First-principles data

Fd-3m ZrMo2(100) on P63mc GaN(11-20) by r²SCAN+rVV10 with HSE06 band edges (remark: this method failed a lab check: a barrier's change between two metals on one substrate) -> electron barrier 1.03 eV, hole barrier 2.17 eV